Computed values

r2SCAN+rVV10 run on DyZn5 [P6/mmm] (remark: 4f moments left out) finished: magnetic moment = 0.00 μB/atom